DFT results

tetragonal Ti$_5$TaCo$_4$ intermetallic (P4/mmm, tetragonal) by r²SCAN+rVV10 → density of states within about 0.2 eV of the Fermi level 0.682 states/eV per atom, spin polarisation near the Fermi level 37.36 %, largest spin moment on one atom 1.407 μB
monoclinic scandium tantalum niobium oxide (Sc$_2$TaNbO$_8$) (C2, monoclinic) by r²SCAN+D3(BJ)-ATM → calculated widest gap near the Fermi level 3.799 eV, calculated gap between filled and empty levels 3.799 eV